Calculated properties

Formula  Symmetry  Method  Result
MgNiRh2  P4/mmm, no. 123  r²SCAN  absorptive part ε2 of the interband dielectric function averaged from 800 to 2500 nm 68
C15H17F2NO  P-1, no. 2  r2SCAN+rVV10  electron density-of-states effective mass 5.1 m_e; effective density of states for electrons at room temperature 2.9e+20 cm⁻³; energy distance from the lowest conduction band to the next 0.17 eV; hole mass 6.5 m_e; hole DOS mass mdh 5.4 m_e; hole effective density of states (Nv) at room temperature 3.1e+20 cm⁻³